Computed values

Compound  Space group  System  Method  Remark  Result
La3Cu4Al4 intermetallic  I-42m  -  SOGGA  -  average DOS within approximately ±0.4 eV of the Fermi level 0.587 states/eV per atom
Ta2Mn3Ge (tantalum manganese germanide)  R-3m  -  MGGAC  -  average DOS within approximately ±0.4 eV of the Fermi level 0.696 states/eV per atom; spin polarisation of the electronic states near the Fermi level 2.46 %; maximum atom-resolved spin moment 2.314 μ_B
Ti3W3Al2C4 (titanium tungsten aluminum carbide)  P3m1  point defect Mo_Ti (site 3 of 3), Mo doping level: 16.7%  GGA-PBEsol  -  average DOS within approximately ±0.4 eV of the Fermi level 0.481 states/eV per atom
BaNi2Ge (barium nickel germanide)  P63/mmc  point defect Sn_Ge, 1 out of 8  vdW-DF2  -  average DOS within approximately ±0.4 eV of the Fermi level 0.734 states/eV per atom
Ta2W2S3Se5  Pm  point defect Se_i^{0}, simulation box of 24 atoms  r2SCAN+SOC  doubtful: the cells may differ in a second way, such as a distortion that only some of them made, so their differences needn't come from the stated change  average DOS within approximately ±0.4 eV of the Fermi level 0.293 states/eV per atom
MnCo2Al intermetallic  Fm-3m  point defect Sn_Mn, 1 out of 8  BEEF-vdW  -  average DOS within approximately ±0.4 eV of the Fermi level 0.687 states/eV per atom; spin polarisation of the electronic states near the Fermi level 49.06 %; net spin magnetic moment per cell 29.33 μ_B; maximum atom-resolved spin moment 2.848 μ_B
Zr3Ti3NbN7 (zirconium titanium niobium nitride)  R3m  -  r2SCAN+SOC  -  average DOS within approximately ±0.4 eV of the Fermi level 0.392 states/eV per atom
MoRu3Ni4 intermetallic  Cm  -  r²SCAN  -  average DOS within approximately ±0.4 eV of the Fermi level 1.220 states/eV per atom
CaMg2Rh intermetallic  Pnma  point defect V_Ca^{0}, simulation box of 32 atoms  AM05  -  average DOS within approximately ±0.4 eV of the Fermi level 0.469 states/eV per atom
CoNi2Cu3Al6 intermetallic  Cmmm  point defect Cd_Al (8-fold site), Cd doping level: 8.33%  GGA-PBEsol  -  average DOS within approximately ±0.4 eV of the Fermi level 0.340 states/eV per atom; spin polarisation of the electronic states near the Fermi level -0.85 %; net spin magnetic moment per cell 0.211 μ_B; maximum atom-resolved spin moment 0.115 μ_B
Ge5Si2C  Cm  point defect V_Ge^{0} (site 2 of 5), simulation box of 32 atoms  SOGGA11  -  average DOS within approximately ±0.4 eV of the Fermi level 0.191 states/eV per atom
Sc8BiSb5 (scandium bismuth antimonide)  I-4  point defect Pb_Sb (site 1 of 2), 1 out of 10  r²SCAN  -  average DOS within approximately ±0.4 eV of the Fermi level 0.938 states/eV per atom